Simulation summary

low-density amorphous InGaZnO4 (5.53 g/cm³), H atom (neighbours Zn at 1.79 Å (which has 4 O), In at 2.43 Å (5 O); nearest O at 2.14 and 2.25 Å) with the most spin in its sphere at interstitial H (charge 0; as H on metal; nearest metals Zn at 1.8 Å, In at 2.4 Å, Zn at 2.5 Å, In at 2.9 Å and Ga at 3.2 Å) | LAK on r2SCAN geometries (remark: a learned potential made the glass; this form is never the stable one in HSE06) | s-like net spin within the atom's PAW radius: 0.262 electrons